Computed values

When MnSe (manganese monoselenide) (P6₃/mmc, No. 194) is calculated with PBE (remark: not the ground state), the spin polarisation of the electronic states near the Fermi level is 1.36 % and the largest atomic spin magnetic moment is 3.815 Bohr magnetons.
We ran SCAN on cubic PbVO₃ (remark: doubtful) and found that its spin polarisation of the electronic states near the Fermi level is 99.84 % and its largest atomic spin magnetic moment is 1.056 Bohr magnetons.